InGaZnO4 in a low-density amorphous state at 5.53 g/cm³, O atom (bonded to 2 Ga and 1 Zn; 3.34 Å from the defect) at an O vacancy (charge +2; the missing O was bonded to 1 In, 2 Ga and 1 Zn; nearest metals In at 2.4 Å, Ga at 2.5 Å, Zn at 2.5 Å, Ga at 2.7 Å and Ga at 3.3 Å); HSE06 on r2SCAN geometries (remark: such values missed their lab check; a learned potential made the glass); quadrupole coupling C_Q of ¹⁷O 5.61 MHz